Simulation summary

Q: What does r²SCAN give for an O atom (bonded to 1 In, 1 Ga and 1 Zn; 2.84 Å from the defect) at an O vacancy (charge 0; the missing O was bonded to 3 In and 1 Ga; nearest metals In at 1.5 Å, Ga at 1.8 Å, In at 2.6 Å, In at 2.7 Å and Ga at 3.2 Å) in low-density amorphous InGaZnO4 (5.53 g/cm³) (remark: such values missed their lab check; a learned potential made the glass; includes a lasting rearrangement of the glass)?
A: The ¹⁷O NMR quadrupolar coupling parameter C_Q is 4.91 MHz and the electric field gradient asymmetry parameter is 0.62.